| Formula | System | Functional | Remark | kL (300 K, defect conc. 1e17 cm⁻³) [W/m-K] | Lattice thermal conductivity at 300 K for a defect concentration of 1 × 10¹⁸ cm⁻³ [W/m-K] | Lattice thermal conductivity κl (300 K, 1e19 defects/cm³) [W/m-K] | Lattice thermal conductivity (LTC) with 1 × 10^20 defects/cm^3 at T = 300 K [W/m-K] |
|---|---|---|---|---|---|---|---|
| β-SiC | selenium atom occupying a carbon lattice site, +1 charge state with 1 unpaired e⁻, excluding scattering by free carriers | HSE06 (partly with r2SCAN force constants) + T-matrix and Boltzmann transport | the same calculation in r2SCAN missed its lab check on dopants that give free carriers; the defect's scattering is probably a little low; leaves out scattering by the defect's spin or reorientation; may not be converged in the phonon mesh | 537 | 511 | 406 | 221 |